DFT results

- SrNb2O6 in Amm2, (100) surface, slab: large: the study of adsorption in HSE06 (starting from r2SCAN's structures) energy of adsorption of H<sub>2</sub>O from the Heyd–Scuseria–Ernzerhof (HSE06) functional -1.39 eV, energy of adsorption of NH<sub>3</sub> from the Heyd–Scuseria–Ernzerhof (HSE06) functional -1.65 eV, H<sub>2</sub>O adsorption energy minus NH<sub>3</sub> adsorption energy with the HSE06 hybrid functional 0.26 eV
- triclinic strontium molybdenum oxide (SrMo<sub>2</sub>O<sub>7</sub>) in P-1, (001) surface: the study of adsorption in HSE06 (starting from r2SCAN's structures) energy of adsorption of H<sub>2</sub>O from the Heyd–Scuseria–Ernzerhof (HSE06) functional -0.85 eV, energy of adsorption of NH<sub>3</sub> from the Heyd–Scuseria–Ernzerhof (HSE06) functional -1.18 eV, H<sub>2</sub>O adsorption energy minus NH<sub>3</sub> adsorption energy with the HSE06 hybrid functional 0.34 eV
- monoclinic K<sub>2</sub>Sc<sub>3</sub>Zr<sub>6</sub>O<sub>6</sub>N<sub>6</sub> (001) in Cm: the study of adsorption in HSE06 (starting from r2SCAN's structures) energy of adsorption of H<sub>2</sub>O from the Heyd–Scuseria–Ernzerhof (HSE06) functional -0.88 eV
- triclinic CuWO4 in P-1, (010) surface: the study of adsorption in HSE06 (starting from r2SCAN's structures) energy of adsorption of H<sub>2</sub>O from the Heyd–Scuseria–Ernzerhof (HSE06) functional -0.69 eV, energy of adsorption of NH<sub>3</sub> from the Heyd–Scuseria–Ernzerhof (HSE06) functional -0.95 eV, H<sub>2</sub>O adsorption energy minus NH<sub>3</sub> adsorption energy with the HSE06 hybrid functional 0.26 eV
- monoclinic yttrium protactinium oxide (YPaO<sub>4</sub>) in C2/m, (001) surface: the study of adsorption in HSE06 (starting from r2SCAN's structures) energy of adsorption of H<sub>2</sub>O from the Heyd–Scuseria–Ernzerhof (HSE06) functional -0.55 eV
- cubic cerium thorium oxide (CeTh<sub>7</sub>O<sub>16</sub>) in Fm-3m, (111) surface: the study of adsorption in HSE06 (starting from r2SCAN's structures) (remark: on one of two sides that nearly tie) energy of adsorption of H<sub>2</sub>O from the Heyd–Scuseria–Ernzerhof (HSE06) functional -0.60 eV
- Nb2O5 in C2/c, (101) surface: the study of adsorption in HSE06 (starting from r2SCAN's structures) energy of adsorption of H<sub>2</sub>O from the Heyd–Scuseria–Ernzerhof (HSE06) functional -0.85 eV, energy of adsorption of NH<sub>3</sub> from the Heyd–Scuseria–Ernzerhof (HSE06) functional -1.14 eV, H<sub>2</sub>O adsorption energy minus NH<sub>3</sub> adsorption energy with the HSE06 hybrid functional 0.29 eV
- monoclinic nickel dichromate (NiCr<sub>2</sub>O<sub>7</sub>) in P2<sub>1</sub>, (001) surface: the study of adsorption in HSE06 (starting from r2SCAN's structures) energy of adsorption of H<sub>2</sub>O from the Heyd–Scuseria–Ernzerhof (HSE06) functional -0.82 eV
- tetragonal cerium palladium oxide (Ce<sub>3</sub>Pd<sub>2</sub>O<sub>8</sub>) in I4/mmm, (112) surface: the study of adsorption in HSE06 (starting from r2SCAN's structures) energy of adsorption of H<sub>2</sub>O from the Heyd–Scuseria–Ernzerhof (HSE06) functional -1.35 eV, energy of adsorption of NH<sub>3</sub> from the Heyd–Scuseria–Ernzerhof (HSE06) functional -1.78 eV, H<sub>2</sub>O adsorption energy minus NH<sub>3</sub> adsorption energy with the HSE06 hybrid functional 0.43 eV